Simulation summary

At the GGA-PBEsol level, NiCuBaP4 [I-4m2] shows an average DOS within approximately ±0.4 eV of the Fermi level of 0.245 states/eV per atom and an E_mix (ref. BaNi2P4 and BaCu2P4, both I4/mmm) of -14.65 meV/atom.
At the r²SCAN level, a neutral missing Rh atom (v_Rh) in Al3NiRh2TiHf2 [Amm2] (cell size N_atoms = 27) shows an average DOS within approximately ±0.4 eV of the Fermi level of 0.534 states/eV per atom.
At the mBEEF level, a film, in (001) orientation, of Pt2Fe2V (film thickness ca. 8 Å, Miller indices {110} referred to the underlying tetragonal lattice) (remark: doubtful) shows a calculated bandgap of 0.00 eV.
According to SevenNet-l3i5 (machine-learned potential), the (100) surface of Ni3B [Cmcm] (4.1 Å film) has a specific surface energy of 2.61 J/m^2.
At the HSE level, the (11-20) surface plane of LaRbSe2 [R-3m] (slab thickness = 17.6 Å) shows a calculated bandgap of 2.76 eV.
At the HSE level, neutral F in an interstitial position (F_i) in Ti3WO8 [Pmm2] (cell size N_atoms = 24) shows an average DOS within approximately ±0.4 eV of the Fermi level of 0.067 states/eV per atom, an electron spin polarization in an energy window around EF of 58.37 %, a net spin magnetisation per cell of 2.999 μ_B and a maximum atom-resolved spin moment of 0.573 μ_B.
At the r2SCAN+D3(BJ) level, substitutional Si on the In site (Si_In) (14-fold site) in In3MgCa4 [R-3m] (site fraction 1/12) shows a substitution energy of 0.51 eV.
At the r²SCAN level, the (100) surface of YRhAu2 [I4/mmm] (8.0 Å film) shows an average nearest-neighbour interatomic distance of 2.781 Å, a separation of the film's two opposite outermost atomic planes of 6.044 Å and a minimum distance between any two atoms of 2.682 Å.
At the r2SCAN+D3(BJ) level, substitutional Ru on the Al site (Ru_Al) in calcium titanate-type magnesium aluminate (site fraction 1/12) (remark: doubtful) shows a calculated largest energy gap near the Fermi level of 1.937 eV.
According to MS0, SnGaPd2Sr [P4/nmm] has an average DOS within approximately ±0.4 eV of the Fermi level of 0.519 states/eV per atom.
At the HSE level, neutral B in an interstitial position (B_i) in AgBa6N [R-3] (32-atom cell, chemical potentials of the pure elements) (remark: doubtful: it includes the strain energy of another functional's geometry) shows an E_f of 0.06 eV.
According to MACE-MPA-0 (machine-learned potential), CuAsO2 [C2] has an E_f of -0.93 eV atom⁻¹.